First-principles data

When hexagonal OsNiNb (P6₃/mmc, #194) is calculated with r²SCAN+rVV10, the G is 130 GPa and the Young's modulus (Y) is 339 GPa.
When monoclinic TiLa₁₅Ba₈O₃₂ (C2/m, #12) is calculated with r2SCAN, the G is 27 GPa and the Young's modulus (Y) is 74 GPa.
We ran r²SCAN+rVV10 on monoclinic Tl₂Te₅ (C2/m, #12) and found that its G is 9 GPa and its Young's modulus (Y) is 23 GPa.
When monoclinic Zr₆Sb₂N (C2/m, #12) is calculated with PBEsol, the G is 60 GPa and the Young's modulus (Y) is 157 GPa.
When orthorhombic MoVAs₂ (Pmc2₁, #26) is calculated with r2SCAN, the G is 93 GPa and the Young's modulus (Y) is 225 GPa.
When monoclinic Mo₅GdO₈ (P2₁/c, #14) is calculated with r²SCAN+U, the G is 57 GPa and the Young's modulus (Y) is 146 GPa.
We ran r2SCAN on orthorhombic Ca₃SrO₄ (Cmmm, #65) and found that its G is 74 GPa and its Young's modulus (Y) is 181 GPa.
We ran r2SCAN on tetragonal InAu₂Y₂ (P4/mbm, #127) and found that its G is 35 GPa and its Young's modulus (Y) is 92 GPa.
When triclinic Nb₂Cu₃O₈ (P1̄, #2) is calculated with r²SCAN+U, the G is 55 GPa and the Young's modulus (Y) is 143 GPa.
We ran r2SCAN on tetragonal Ta₂Pr₂CaN₆ (I4/mmm, #139) and found that its G is 79 GPa and its Young's modulus (Y) is 202 GPa.
When hexagonal Lu₂CTe (P6₃/mmc, #194) is calculated with r²SCAN+rVV10, the G is 72 GPa and the Young's modulus (Y) is 175 GPa.
When monoclinic P₂S₇ (P2₁/c, #14) is calculated with r²SCAN+rVV10, the G is 7 GPa and the Young's modulus (Y) is 17 GPa.
When CsCl-type CuY is calculated with r2SCAN, the G is 38 GPa and the Young's modulus (Y) is 97 GPa.
We ran r2SCAN on orthorhombic Ni₃Sc₂Ge₅ (Ibam, #72) and found that its G is 46 GPa and its Young's modulus (Y) is 123 GPa.
When Pb4Bi (R-3m) is calculated with r2SCAN, the G is 7 GPa and the Young's modulus (Y) is 19 GPa.
When 4H-MnSrO₃ is calculated with r²SCAN+U, the G is 82 GPa and the Young's modulus (Y) is 205 GPa.
We ran r2SCAN on Ca2ZnGe2 (C2/m) and found that its G is 41 GPa and its Young's modulus (Y) is 99 GPa.
We ran r2SCAN on tetragonal BiZrMg (P4/nmm, #129) and found that its G is 20 GPa and its Young's modulus (Y) is 55 GPa.
When Co4ZnGa11 (P2/m) is calculated with r²SCAN+rVV10, the G is 69 GPa and the Young's modulus (Y) is 174 GPa.
When triclinic CrAg₃La₂Ca₃F₁₈ (P1, #1) is calculated with r2SCAN, the G is 29 GPa and the Young's modulus (Y) is 76 GPa.
We ran r2SCAN on rhombohedral CaMg₃C₄O₁₂ (R32, #155) and found that its G is 47 GPa and its Young's modulus (Y) is 124 GPa.
When tetragonal BaS₂ (I4/mcm, #140) is calculated with r²SCAN+rVV10, the G is 22 GPa and the Young's modulus (Y) is 57 GPa.
We ran r²SCAN+rVV10 on monoclinic SnGaIn₃Sb₂Te (Cm, #8) and found that its G is 22 GPa and its Young's modulus (Y) is 56 GPa.
When cubic Cu₂₈YLa₃O₄₈ (Fm3̄, #202) is calculated with r²SCAN+U, the G is 97 GPa and the Young's modulus (Y) is 251 GPa.
We ran r2SCAN on tetragonal VHfGe (I4/mmm, #139) and found that its G is 88 GPa and its Young's modulus (Y) is 219 GPa.
When orthorhombic In₂K₃Te₄ (Pnnm, #58) is calculated with r²SCAN+rVV10, the G is 11 GPa and the Young's modulus (Y) is 27 GPa.
When monoclinic V₃Ti₂C₄ (C2/m, #12) is calculated with r2SCAN, the G is 159 GPa and the Young's modulus (Y) is 389 GPa.
When LuTiO3Br (C2/m) is calculated with r2SCAN, the G is 45 GPa and the Young's modulus (Y) is 116 GPa.
When hexagonal InErO₃ is calculated with r²SCAN+rVV10, the G is 66 GPa and the Young's modulus (Y) is 176 GPa.
When NiMnP2O7 (C2) is calculated with r²SCAN+U, the G is 58 GPa and the Young's modulus (Y) is 152 GPa.
We ran r2SCAN on trigonal Hf₂ThN₃ (P3̄m1, #164) and found that its G is 164 GPa and its Young's modulus (Y) is 398 GPa.
We ran r²SCAN+rVV10 on orthorhombic Sc₃GeTe₂ (Fddd, #70) and found that its G is 47 GPa and its Young's modulus (Y) is 115 GPa.